First-principles data

compound  symmetry  system  method  remark  result
MnCsF4  P4/n, #85  neutral vacant F site (3-fold site), 24-atom cell, from the pure elements  DFT-LDA  doubtful: it includes the strain energy of another functional's geometry  formation energy 4.04 eV
Mg14YSc  P4/mmm  neutral O interstitial, 64-atom cell  HISS  -  density of states within about 0.4 eV of the Fermi level 0.407 states/eV per atom
Ga2AlFe9  P-3m1, #164  -  HSE06 hybrid DFT  -  density of states within about 0.4 eV of the Fermi level 0.447 states/eV per atom; spin polarisation near the Fermi level -43.15 %; highest zone-centre vibration of the computed cell 338.2 cm⁻¹; largest spin moment on one atom 3.046 μB; energy of mixing from Fe3Ga and Fe3Al in the Pm-3m structure 0.578 meV/atom
ordered Hf0.5Zr0.5PdGe  Pmn21, #31  -  optB88-vdW  doubtful: it includes the strain energy of another functional's geometry  energy of mixing from ZrPdGe and HfPdGe in the Pnma structure 0.102 meV/atom
L10 FeNi  P4/mmm, #123  (110) surface plane, 5.2 Å film  EAM (force field)  -  surface energy 1.70 J/m²
InCaLiF6  P3, #143  -  evGW@r²SCAN  doubtful: differences from other cells or methods may come from unequal k-meshes, smearings or other settings  calculated band gap 9.22 eV
CuPt2  P3m1, #156  -  r2SCAN meta-GGA  -  density of states within about 0.4 eV of the Fermi level 0.768 states/eV per atom
CrNbP  P-62m, #189  (10-10) surface plane, 5.5 Å film  HSE06 hybrid DFT  -  calculated band gap 0.00 eV